scalar-relativistic PBE0 predicts that a neutral Co atom interacting with a neutral Ir atom in vacuum (lowest electronic state found, head-on collision, vs. center-of-mass energy) (remark: not checked against measurements; lacks spin-orbit coupling, which matters here) has a minimum internuclear distance at a collision energy of 1 eV of 1.714 Å, a minimum internuclear distance at a collision energy of 3 eV of 1.642 Å, a minimum internuclear distance at a collision energy of 10 eV of 1.486 Å, a minimum internuclear distance at a collision energy of 30 eV of 1.294 Å and a minimum internuclear distance at a collision energy of 100 eV of 1.064 Å.
scalar-relativistic Hartree-Fock gives a neutral La atom interacting with a neutral Ir atom in vacuum (lowest electronic state found, head-on collision, vs. center-of-mass energy) (remark: not checked against measurements) a minimum internuclear distance at a collision energy of 1000 eV of 0.772 Å and a minimum internuclear distance at a collision energy of 3000 eV of 0.570 Å.
scalar-relativistic MP2 predicts that a neutral N atom interacting with a neutral Sc atom in vacuum (lowest electronic state found, head-on collision, vs. center-of-mass energy) (remark: not checked against measurements; less sure, as one determinant describes the pair poorly) has a minimum internuclear distance at a collision energy of 30 eV of 0.927 Å.
scalar-relativistic PBE0 predicts that a neutral O atom interacting with a neutral Ga atom in vacuum (lowest electronic state found, head-on collision, vs. center-of-mass energy) (remark: not checked against measurements) has a minimum internuclear distance at a collision energy of 1 eV of 1.305 Å, a minimum internuclear distance at a collision energy of 3 eV of 1.260 Å, a minimum internuclear distance at a collision energy of 10 eV of 1.157 Å, a minimum internuclear distance at a collision energy of 30 eV of 1.006 Å, a minimum internuclear distance at a collision energy of 100 eV of 0.789 Å and a minimum internuclear distance at a collision energy of 300 eV of 0.579 Å.
scalar-relativistic MP2 gives a neutral C atom interacting with a neutral Hg atom in vacuum (lowest electronic state found, head-on collision, vs. center-of-mass energy) (remark: not checked against measurements) a minimum internuclear distance at a collision energy of 1 eV of 1.683 Å, a minimum internuclear distance at a collision energy of 3 eV of 1.548 Å, a minimum internuclear distance at a collision energy of 10 eV of 1.345 Å, a minimum internuclear distance at a collision energy of 30 eV of 1.125 Å, a minimum internuclear distance at a collision energy of 100 eV of 0.876 Å and a minimum internuclear distance at a collision energy of 300 eV of 0.667 Å.
scalar-relativistic CCSD(T) predicts that a neutral Sb atom interacting with a neutral Tl atom in vacuum (lowest electronic state found, head-on collision, vs. center-of-mass energy) (remark: not checked against measurements) has a minimum internuclear distance at a collision energy of 300 eV of 1.040 Å.
scalar-relativistic r²SCAN gives an isolated pair of neutral Li and Cd atoms (lowest electronic state found, head-on collision, by centre-of-mass energy) (remark: not checked against measurements) a minimum internuclear distance at a collision energy of 1000 eV of 0.328 Å and a minimum internuclear distance at a collision energy of 3000 eV of 0.1952 Å.
scalar-relativistic PBE0 gives a neutral O atom interacting with a neutral Hf atom in vacuum (lowest electronic state found, head-on collision, vs. center-of-mass energy) (remark: not checked against measurements; lacks spin-orbit coupling, which matters here) a minimum internuclear distance at a collision energy of 1 eV of 1.302 Å, a minimum internuclear distance at a collision energy of 3 eV of 1.272 Å, a minimum internuclear distance at a collision energy of 10 eV of 1.193 Å, a minimum internuclear distance at a collision energy of 30 eV of 1.058 Å and a minimum internuclear distance at a collision energy of 100 eV of 0.860 Å.